[PBEsol] In2 Mg4 N1 (I41/amd, No. 141), (110) facet, 7.7-Å-thick slab: work function = 3.68 eV
[r²SCAN] ordered Mg0.25Cd0.25Zn0.5Te (I-42m, No. 121): lattice constant a = 6.284 Å, lattice constant c = 12.74 Å